crystal	space group	system	method	remark	result
Hf2Nb2WC5	R3m	P substituting for C (next to 6 Hf), 1 in 20	GGA-PBEsol	-	electronic density of states near the Fermi level (within about 0.4 eV) 0.282 states/eV per atom
tetragonal Al3Ru2Mg	P4/mmm, no. 123	lead replacing magnesium, substituted fraction x = 1/9	SG4	-	electronic density of states near the Fermi level (within about 0.4 eV) 0.280 states/eV per atom
trigonal Mo3TiSi2C6	P3m1, no. 156	-	r2SCAN+SOC	-	electronic density of states near the Fermi level (within about 0.4 eV) 0.413 states/eV per atom
hexagonal trivanadium tetrasulfide	P6_3/m, no. 176	chlorine replacing sulfur (4-fold site), substituted fraction x = 1/16	HISS	-	electronic density of states near the Fermi level (within about 0.4 eV) 0.107 states/eV per atom
orthorhombic MoW2NbTe8	Pmm2, no. 25	iodine replacing tellurium (next to 1 Nb and 2 W), substituted fraction x = 1/16	SCAN	doubtful: the average over energy may be far from the value at the Fermi level itself, and can even change the other way	electronic density of states near the Fermi level (within about 0.4 eV) 0.249 states/eV per atom
hexagonal Ir3VCa2	P6_3/mmc, no. 194	titanium replacing vanadium, substituted fraction x = 1/6	vdW-DF-C09	-	electronic density of states near the Fermi level (within about 0.4 eV) 0.713 states/eV per atom
cubic CoFeTaTi	F-43m, no. 216	-	GGA-PBEsol	-	electronic density of states near the Fermi level (within about 0.4 eV) 0.942 states/eV per atom; spin polarization near the Fermi level 27.09 %; maximum atom-resolved spin moment 1.032 μ_B
trigonal ZrHf5C6	P-3m1, no. 164	neutral hydrogen at an interstitial site, 36-atom host supercell	HSE06 hybrid DFT	-	electronic density of states near the Fermi level (within about 0.4 eV) 0.095 states/eV per atom
cubic Mg4SrBa	F-43m, no. 216	neutral interstitial barium, 24-atom host supercell	GGA-PBEsol	-	electronic density of states near the Fermi level (within about 0.4 eV) 0.759 states/eV per atom
rhombohedral Ga5Mg6N	R-3c, no. 167	aluminum replacing gallium (10-fold site), substituted fraction x = 1/10	r2SCAN meta-GGA	-	electronic density of states near the Fermi level (within about 0.4 eV) 0.257 states/eV per atom
A15 CoV3	-	germanium replacing vanadium, substituted fraction x = 1/24	HSE06 hybrid DFT	-	electronic density of states near the Fermi level (within about 0.4 eV) 0.522 states/eV per atom
triclinic GaV8C4	P-1, no. 2	neutral gallium-on-vanadium antisite defect (site 1 of 4), 26-atom host supercell	DFT-LDA	-	electronic density of states near the Fermi level (within about 0.4 eV) 0.685 states/eV per atom
Ta2WMo5N8	P3m1	P substituting for N (site 3 of 8), 12.5% P	rev-vdW-DF2	-	electronic density of states near the Fermi level (within about 0.4 eV) 0.413 states/eV per atom
tetragonal CuIrMg4	P4/mmm, no. 123	neutral carbon at an interstitial site, 24-atom host supercell	optPBE-vdW	-	electronic density of states near the Fermi level (within about 0.4 eV) 0.328 states/eV per atom
Ba2Sb2As3P	P1	-	HSE06 hybrid DFT	-	electronic density of states near the Fermi level (within about 0.4 eV) 0.039 states/eV per atom
orthorhombic In4N2PSb	Amm2, no. 38	tin replacing antimony, substituted fraction x = 1/4	r2SCAN meta-GGA	-	electronic density of states near the Fermi level (within about 0.4 eV) 0.138 states/eV per atom
orthorhombic Ti3Nb2ZrGe2Si	Amm2, no. 38	-	MS-B86bl	-	electronic density of states near the Fermi level (within about 0.4 eV) 0.526 states/eV per atom
Ti12PtIn3	P4/mmm	neutral Pt-on-In antisite (site 2 of 2), 32-atom cell	MS-PBEl	-	electronic density of states near the Fermi level (within about 0.4 eV) 1.323 states/eV per atom
rhombohedral CoRuTa2Si2	R-3m, no. 166	-	HISS	-	electronic density of states near the Fermi level (within about 0.4 eV) 0.557 states/eV per atom
monoclinic SnCd4S4Se	Cm, no. 8	neutral vacant sulfur site (site 1 of 4), 30-atom host supercell	r2SCAN meta-GGA	doubtful: the average over energy may be far from the value at the Fermi level itself, and can even change the other way	electronic density of states near the Fermi level (within about 0.4 eV) 0.058 states/eV per atom
L11 AgPd	-	indium replacing palladium, substituted fraction x = 1/16	rev-vdW-DF2	doubtful	electronic density of states near the Fermi level (within about 0.4 eV) 0.475 states/eV per atom
triclinic Ga4Ag8Sr	P-1, no. 2	lithium replacing silver (10-fold site), substituted fraction x = 1/16	r2SCAN+D4	-	electronic density of states near the Fermi level (within about 0.4 eV) 0.288 states/eV per atom
rhombohedral W4Nb3	R3, no. 146	-	optB88-vdW	-	electronic density of states near the Fermi level (within about 0.4 eV) 0.593 states/eV per atom
tetragonal In4Au3La	P4/mmm, no. 123	platinum replacing gold (5-fold site), substituted fraction x = 1/12	r2SCAN+SOC	-	electronic density of states near the Fermi level (within about 0.4 eV) 0.415 states/eV per atom
orthorhombic AlAu5Pd6	Immm, no. 71	neutral vacant gold site (site 2 of 3), 24-atom host supercell	HSE06 hybrid DFT	-	electronic density of states near the Fermi level (within about 0.4 eV) 0.248 states/eV per atom
TaVW4	P4/mmm	-	HSE06 hybrid DFT	-	electronic density of states near the Fermi level (within about 0.4 eV) 0.420 states/eV per atom
Fe6Co2Pt	Immm	-	HSE06 hybrid DFT	-	electronic density of states near the Fermi level (within about 0.4 eV) 0.327 states/eV per atom; spin polarization near the Fermi level -27.58 %; maximum atom-resolved spin moment 3.204 μ_B
hexagonal NbTiZr2N4	P-6m2, no. 187	-	r2SCAN meta-GGA	-	electronic density of states near the Fermi level (within about 0.4 eV) 0.367 states/eV per atom
Ti6Ru7Al16	Fm-3m	neutral Ru vacancy (site 1 of 2), 29-atom cell	WC	-	electronic density of states near the Fermi level (within about 0.4 eV) 0.736 states/eV per atom
orthorhombic CoCuLuAs2	F222, no. 22	-	GGA-PBEsol	-	electronic density of states near the Fermi level (within about 0.4 eV) 0.494 states/eV per atom
tetragonal CuNi14Cr	P4/mmm, no. 123	-	GGA-PBEsol	-	electronic density of states near the Fermi level (within about 0.4 eV) 1.534 states/eV per atom; spin polarization near the Fermi level -32.06 %; maximum atom-resolved spin moment 0.841 μ_B
tau-manganese aluminum	-	niobium replacing aluminum, doped with 25% niobium	r2SCAN+SOC	-	electronic density of states near the Fermi level (within about 0.4 eV) 0.515 states/eV per atom; total spin magnetic moment of the cell 12.01 μ_B; maximum atom-resolved spin moment 3.386 μ_B; maximum absolute local orbital moment 0.009 μ_B